Simulation summary

Mg5InZn in P4/mmm was studied in SevenNet-0 (machine-learned potential), where its Hill shear modulus equals 11.07 GPa, its isotropic Young's modulus in the Voigt–Reuss–Hill (VRH) scheme equals 30.27 GPa, its C11 equals 53.44 GPa, its C12 equals 30.26 GPa, its C13 equals 30.92 GPa and its C33 equals 49.86 GPa.